First-principles data

We ran HSE06@PBE on PbSb2O6-type CaSb2O6 (+0.75% uniaxial strain along [1-100]) and found that its theoretical band gap is 4.6 eV. As measured, unstrained CaSb2O6 (layered structure, P-31m) has a band gap of 3.6 eV.

We ran mBJ on Ge2N2O (space group Cmc21) and found that its theoretical band gap is 4.4 eV.